{"formula": "breakdown of CH₂CNC already adsorbed on ruthenium (0001) into CH₂C* and CN*", "xc": "rev-vdW-DF2", "remark": "not checked against measurements", "reaction energy for separately adsorbed reactants and products [eV]": -0.73}
{"formula": "In-Ga-Zn oxide (amorphous, 1:3:2 metal atomic ratio)", "case": "Ga atom (bonded to 4 O; 3.79 Å from the defect) at an O vacancy (charge +2; the missing O was bonded to 2 In and 1 Zn; nearest metals In at 2.2 Å, In at 2.5 Å, Zn at 2.7 Å, Ga at 3.4 Å and Ga at 3.5 Å)", "xc": "HSE06 on r2SCAN geometries", "remark": "such values missed their lab check; a learned potential made the glass; includes a lasting rearrangement of the glass; the sign means little, as η is near 1", "⁷¹Ga quadrupole coupling constant (C_Q) [MHz]": -19.8}
{"formula": "ion-pair production in the gas phase (e + SiF₂ClI → SiF₂Cl⁺ + I⁻ + e)", "xc": "B2GP-PLYP-D3(BJ)//ωB97X-D3(BJ)", "remark": "not checked against measurements", "E_th (thermochemical, 0 K) [eV]": 8.89}
{"formula": "aqueous equilibrium [SbCl3(H2O)] + Cl⁻ ⇌ [SbCl4(H2O)]⁻", "xc": "PBE0-D3(BJ)/SMD//B3LYP-D4 with no outer waters", "remark": "the same calculation in ωB97M-V/SMD missed its lab check; the method's mean absolute error on like measurements is 8.8 log units", "base-10 logarithm of the binding constant K at 25 °C": 5.3}
{"formula": "polar orthorhombic HfO₂ with C substituting for 6.25% of the cations", "case": "zero stress, single Hf₃₀C₂O₆₄ SQS, single domain, axis 1 ∥ long axis, axis 3 ∥ P (fluorite reference)", "xc": "DFT (LDA)", "remark": "not checked against measurements", "elastic stiffness constant C44 [GPa]": 81, "elastic stiffness constant C55 [GPa]": 84, "elastic stiffness constant C66 [GPa]": 117}
{"formula": "NH2NH adsorbed on Mo(110) precovered with 6.2 Br per nm²", "case": "1.12 nm² cell", "xc": "rev-vdW-DF2", "nearest-neighbour N_ads–Mo_surf distance [angstrom]": 2.13, "N-H bond length of the adsorbed species [angstrom]": 1.03, "N–N bond length in the adsorbate [angstrom]": 1.45}
{"formula": "wurtzite Al₀.₆₇Sc₀.₃₃N with Ti on 4.17% of the cation sites and C on 4.17% of the anion sites", "case": "cell and ions relaxed to zero stress, single Al₃₀Sc₁₆Ti₂C₂N₄₆ SQS cell", "xc": "DFT-HSE06", "remark": "this method missed its lab check", "calculated bandgap energy (counting any defect levels) [eV]": 3.88}
{"formula": "diamond cubic Si", "case": "C-Sn pair (Cᵢ–Sn_Si), charge +1, spin 1/2, about Cs symmetry, nucleus: Si with 4 Si at 2.33 to 2.36 Å, 3.2 Å from the atom with the most spin, mean of 2 alike", "xc": "PBEsol on HSE06 geometries", "remark": "sensitive to the k-mesh; rough, as it's sensitive to the k-mesh; the isotropic part lacks core polarization", "A_iso(²⁹Si) [MHz]": -11.4, "b(²⁹Si) (A∥ = a + 2b) [MHz]": -3.21}
{"formula": "dimerized Ge(100)-(2×1) with one terminal Ge-H bond per dimer atom", "case": "etch step (*Ge)2(*GeH)GeF + HF(g) → (*Ge)(*GeH)GeF2 + *GeH (HF breaking the Ge-Ge back bond), 1.28 nm² surface cell", "xc": "HSE06-D3(BJ)//r2SCAN+rVV10 with a ωB97M-V cluster correction", "remark": "r2SCAN+rVV10 missed its lab check on barriers", "intrinsic activation barrier (referenced to the adsorbed reactants) [eV]": 1.93, "barrier height relative to the separated reactants [eV]": 1.42, "reverse barrier height [eV]": 1.35}
{"formula": "RuCp2 adsorbed on amorphous Al2O3 with 7.2 F per nm²", "case": "coverage 0.90 per nm², intact", "xc": "r2SCAN+rVV10", "remark": "one small patch, and a learned potential made the glass; the surface is metastable, as it has a lower form", "E_def(surface) [eV]": 0.33, "ΔE_def of the adsorbate [eV]": 0.06, "interaction energy of adsorbate and substrate frozen in their adsorbed geometries [eV]": -1.39, "nonlocal vdW term of the adsorption energy [eV]": -0.39}
{"formula": "Si₂ON₂", "sg": "Cmc2₁", "case": "F at the O position", "xc": "DD-RSH-CAM", "remark": "this charge state isn't settled", "d_NN(F–Si) at q = -2 [angstrom]": 1.74, "off-center distance of the F dopant, charge state -2 [angstrom]": 1.61, "d_NN(F–Si) at q = -4 [angstrom]": 1.73, "off-center distance of the F dopant, charge state -4 [angstrom]": 1.61}
{"formula": "a free-standing (0001) film of 6 cation layers cut from wurtzite (P63mc) ZnO", "case": "2×2 cell, with 2 × (Cl⁻ added on the positive face and H⁺ added on the negative face) per 36 Å² cell", "xc": "LDA on r2SCAN+rVV10 geometries", "remark": "not checked against measurements; sensitive to the arrangement of H", "vacuum level difference between the polar faces (positive minus negative) [eV]": 2.33}
{"formula": "beta-Si₃N₄", "case": "Ti interstitial migration, path: the lowest for long-range travel along one line, charge +2", "xc": "DFT-r2SCAN", "remark": "the supercell may bias an open shell's anisotropy; not checked against measurements", "diffusion barrier at -1.5% volume change under isotropic (hydrostatic) strain [eV]": 0.690, "diffusion barrier at +1.5% volume change under isotropic (hydrostatic) strain [eV]": 0.684, "diffusion barrier at -2% equibiaxial strain in the (001) plane [eV]": 0.761, "diffusion barrier at +2% equibiaxial strain in the (001) plane [eV]": 0.612, "E_m under [100] uniaxial stress at -1% strain (most favourable orientation) [eV]": 0.642, "E_m under [100] uniaxial stress at +1% strain (most favourable orientation) [eV]": 0.606}
{"formula": "a-InGaZnO₄ (cooling rate 270 K/ps)", "case": "Zn atom (bonded to 4 O; 2.99 Å from the defect) at an O vacancy holding one H (charge -1; as H on metal; the missing O was bonded to 2 In and 1 Ga; nearest metals Zn at 1.7 Å, In at 2.0 Å, In at 2.5 Å, Zn at 3.0 Å and Ga at 3.5 Å)", "xc": "HSE06 on r2SCAN geometries", "remark": "such values missed their lab check; a learned potential made the glass; it may ionize in a larger cell; metals trap two of the electrons, and in HSE06 such forms are almost never as stable as charge +1", "⁶⁷Zn quadrupole coupling constant (C_Q) [MHz]": 23.6}
{"formula": "amorphous SiO₂ slab with an areal density of 4.1 OH per nm²", "case": "etch step (*O)2SiF2 + HCl(g) → (*O)SiClF2 + *OH (HCl breaking the Si-O back bond; once the site has reacted with 1 HF), reactant-state bonds at one Si centre: r(Si–F) = 1.57/1.58 Å, r(Si–O) = 1.59/1.61 Å, cell area = 1.45 nm²", "xc": "ωB97M-V//r2SCAN+rVV10 with a CCSD(T) cluster correction", "remark": "r2SCAN+rVV10 missed its lab check on barriers; one patch of a glass that a learned potential made; one site of one small amorphous model; the surface is metastable, as it has a lower form", "ΔE‡ relative to the adsorbed state [eV]": 1.57, "TS energy relative to separated reactants [eV]": 1.20, "activation energy of the reverse reaction [eV]": 1.11}
{"formula": "gaseous Ti(MeCp)(NEt2)3", "xc": "PBE0-D3(BJ)", "permanent electric dipole moment [D]": 0.52, "HOMO eigenvalue [eV]": -5.44, "calculated H-L gap [eV]": 4.73, "zero-point vibrational energy (ZPVE) [kJ mol⁻¹]": 1393.8, "S°(298 K) [J/(mol K)]": 738, "strongest infrared absorption peak, harmonic wavenumber [cm-1]": 3047}
{"formula": "ZrO₂ (polar orthorhombic, No. 29) doped with Sc and Ta on 3.12% and 3.12% of the cation sites respectively", "case": "cell and ions relaxed to zero stress, single Zr₃₀ScTaO₆₄ SQS cell", "xc": "DFT (LDA)", "remark": "not checked against measurements", "a [angstrom]": 5.207, "lattice parameter b [angstrom]": 5.008, "c-axis length [angstrom]": 5.024}
{"formula": "Al-doped rutile TiO₂ with 2 Al replacing Ti and 1 O vacancy per 8 formula units", "case": "lowest-energy ordering sampled, (110) thin film, 50% of the misfit with RuO₂ accommodated elastically, Cm structure, undistorted rutile axes labeled so that a ≤ b", "xc": "r2SCAN+rVV10", "remark": "this method missed its lab check; r2SCAN+rVV10 missed a lab check of how strain shifts anatase's soft mode; undoped rutile TiO2 comes out much too soft", "soft-mode frequency along the a axis [cm-1]": 271, "soft-mode wavenumber along b [cm-1]": 271, "frequency of the soft mode polarized along c [cm-1]": 122, "ratio of the soft-mode dielectric strength to the ionic permittivity along a": 0.24, "soft-mode share of the b-axis lattice permittivity": 0.24, "proportion of the ionic dielectric response along c arising from the soft phonon": 0.67}
{"formula": "clean RuAl(110)", "case": "Cl atom (bonded to Si) of intact adsorbed SiMeCl3, surface coverage 1.00 nm⁻²", "xc": "PBEsol ΔSCF on r2SCAN+rVV10 geometries", "remark": "not checked against measurements; at best metastable, as a reacted form is lower; the hole is probably overscreened in this small cell; a charge-transfer final state, so the main line may lie higher", "core-level Cl 2p3/2 binding-energy shift (relative to Cl bonded to Si in gaseous SiMeCl3, after adding the adsorbate-free surface's work function) [eV]": -0.86}
{"formula": "F on O's site in amorphous Ga2O3", "case": "mean over sites", "xc": "HISS", "remark": "a learned potential made the glass; not checked against measurements", "(−/+) level's depth below the conduction band minimum [eV]": 0.37}
{"formula": "the reaction CHCHCHCO* → CHCHCH* + CO* on Rh(211)", "xc": "RPBE//rev-vdW-DF2", "remark": "not checked against measurements", "reaction energy for separately adsorbed reactants and products [eV]": -0.99}
{"formula": "Al-doped Σ3 (112)[11̄0] symmetric tilt grain boundary of fcc Cu", "case": "substitutional at Cu site, 6.39 solute atoms/nm²", "xc": "r2SCAN + Landauer transport", "remark": "this method missed its lab check on pure metals' clean boundaries; may not be converged", "RA_doped − RA_clean [fΩ m²]": 0.163, "AR [fΩ m²]": 0.268, "mean electron reflectivity [%]": 23.2, "Landauer–Büttiker conductance per unit area [×10¹⁵ S/m²]": 0.8658}
{"formula": "Mo at the coincidence interface of Ru(0001) with two sheets of graphene", "case": "one solute atom per 0.82 nm², matched at 13:16 surface cells, rotated by 13.9°, graphene strained by -1% and -1%", "xc": "RPBE+D4", "remark": "the same calculation in r2SCAN missed its lab check; an idealized interface, with no sites tried inside the graphene", "effect of solute on work of separation, per solute atom, Rice-Wang (positive = cohesion-enhancing, negative = embrittling), Ru-side fracture surface carrying the solute [eV]": 0.06}
{"formula": "missing O atom with N added, near the boundary of amorphous Al₂O₃ on amorphous InGaZnO₄", "case": "distance from interface 2 into the amorphous Al₂O₃: 1.4 Å", "xc": "DFT-HSE06", "remark": "one site in one model; a metastable level; the glass itself may hold the carrier; includes a wider rearrangement of the stack; this method missed its lab check", "(+3/+2) charge transition level above the VBM of amorphous InGaZnO₄ [eV]": 1.91}